First-principles data

α-cristobalite SiO₂(101) slab bearing 4.9 single silanols (≡Si-OH) per square nanometer of surface, band of the symmetric C-H stretch of CH3 bonded to Si (3 modes per cell) at the reacting site after the step Hf-O-H* + SiMe3(NMe2) → Hf-O-SiMe3* + HNMe2 (earlier: HfCl4 binds at O-H and loses Cl as HCl, then H2O replaces the grafted group's Cl with OH, releasing HCl (three times)), simulation cell of 1.6 nm² by r2SCAN+rVV10 (remark: such values missed their lab check in r2SCAN+rVV10; the product may have lower forms) => intensity-weighted band center in the harmonic approximation 3012 cm-1, 0→1 transition wavenumber (Morse oscillator estimate) 2885 cm-1, harmonic wavenumber with deuterium substituted for hydrogen 2164 cm-1